First-principles data

NaLi2YP2 in P-3m1
functional: r2SCAN+rVV10
volume per atom: 17 Å³ per atom

CsGeCl3 in Cmc21
functional: r2SCAN+rVV10
shear elastic modulus: 9 GPa
elastic modulus (E): 23 GPa

ZnTaWN3 in R3m, temperature: 300
functional: Boltzmann equation in PET-MAD, on a structure that the potential relaxed and DFT didn't
remark: without scattering by electrons
average lattice thermal conductivity at 300 K from the Boltzmann transport equation with a machine-learned potential: 39.25 W m-1 K-1
lattice contribution to the thermal conductivity at 300 K, maximum over all directions (Boltzmann transport, machine-learnt potential): 51.45 W m-1 K-1
Boltzmann-transport lattice thermal conductivity κl along the poorest-conducting direction at 300 K from a machine-learned force field: 14.86 W m-1 K-1
κL,max/κL,min at 300 K (MLIP, BTE): 3.46
average isotopically pure lattice thermal conductivity at 300 K (BTE, machine-learning potential): 43.94 W m-1 K-1
lattice contribution to the a-axis thermal conductivity at 300 K (MLFF + BTE): 51.45 W m-1 K-1

NOF6B in C2, monoclinic
functional: r2SCAN+rVV10
volume per atom: 11 Å³ per atom

wurtzite-derived manganese germanium nitride
functional: Meep, on r2SCAN with the gap of HSE06
extinction ratio of the wire grid at 193 nm: 25.1 dB
wire-grid transmittance T at λ = 193 nm: 31 %

Sc-Cu-Ga compound Sc2CuGa8 in P4/mmm, tetragonal, (001) surface plane
functional: r2SCAN
E_surf: 1.1 J/m²

ZnTiN2 in I-42d
functional: HSE06
calculated electronic band gap: 2.8 eV

Po2Te in P3_112, trigonal
functional: G0W0@r2SCAN
inelastic lifetime τ of 2 eV electrons in the G0W0 approximation: 9.3 fs
electron inelastic mean free path λ at 2 eV in the G0W0 approximation: 7.8 nm
electron inelastic mean free path λ at 5 eV in the G0W0 approximation: 5.4 nm
hot-hole lifetime at 2 eV (G0W0): 10.0 fs
hole λ_inel (2 eV, G₀W₀): 9.3 nm